First-principles data

PuPt2 in Fd-3m, neutral Pt-on-Pu antisite, 24-atom cell, Pt-rich by MS1 (remark: doubtful: it includes the strain energy of another functional's geometry) => defect formation energy -0.57 eV
TaSnS4 in C2/m, monoclinic, sheet, layer count 2 by HSE06+D3(BJ) => density of states within about 0.2 eV of the Fermi level 0.326 states/eV per atom
Au5In3 in Cmcm, orthorhombic, zinc substituting for indium (7-fold site), on 1 of 12 sublattice sites by vdW-DF-C09 (remark: doubtful: it includes the strain energy of another functional's geometry) => substitution energy -0.09 eV
cinnabar-type CdTe in P3121, Bi substituting for Cd, 1 in 12 by r2SCAN => mean distance from the doped site to its 4 nearest neighbours 3.099 Å
(010)-oriented ordered Rb0.5K0.5PtO2 surface in Amm2, orthorhombic, thickness t = 4.7 Å by TM => density of states within about 0.2 eV of the Fermi level 0.527 states/eV per atom
(010)-oriented Ta2Rh3 surface in Fdd2, orthorhombic, thickness t = 6.6 Å by r2SCAN+SOC => surface energy 2.87 J/m²
AuCoO2 in P63/mmc, Ni substituting for Co, 1 in 8 by RS-DDH (remark: doubtful) => calculated widest gap near the Fermi level 0.305 eV
(001)-oriented Ba2P surface in Fd-3m, cubic, thickness t = 16.4 Å by GAM (remark: doubtful: it includes the strain energy of another functional's geometry) => surface energy 0.29 J/m²
TlCO2H in Pnna, (001) surface, 8.7 Å film by WC => ionization potential 6.12 eV
(010)-oriented P4N6O surface in Pnnm, orthorhombic, thickness t = 6.9 Å by HISS => calculated smallest direct gap 4.697 eV
Pd13In3 in Amm2, orthorhombic, zinc substituting for indium (next to 1 In and 11 Pd), on 1 of 6 sublattice sites by BEEF-vdW => density of states within about 0.4 eV of the Fermi level 0.842 states/eV per atom
Ba2Bi in I4/mmm, tetragonal, neutral bismuth vacancy, 30-atom host supercell by rev-vdW-DF2 => density of states within about 0.4 eV of the Fermi level 0.876 states/eV per atom
CaRuCuSi2 in I-4m2 by PBEsol => elastic constant C33 190.8 GPa, elastic constant C44 75.75 GPa, Poisson's ratio (Hill average) 0.279, longitudinal speed of sound in a polycrystal 6.096 km/s, transverse speed of sound in a polycrystal 3.375 km/s, elastic Debye temperature 444.2 K
ordered BeSnP1.5As0.5 in C2, monoclinic, lead substituting for tin, on 1 of 12 sublattice sites by N12 => calculated widest gap near the Fermi level 0.705 eV, calculated gap between filled and empty levels 0.705 eV
HfZrTaTe6 in Cm, monoclinic by HSE06+D3(BJ) => density of states within about 0.4 eV of the Fermi level 0.354 states/eV per atom
Hf3ZrCN2 in R3m, rhombohedral, oxygen substituting for nitrogen (next to 6 Hf), on 1 of 8 sublattice sites by MACE-MPA-0 (machine-learned potential) => substitution energy -1.43 eV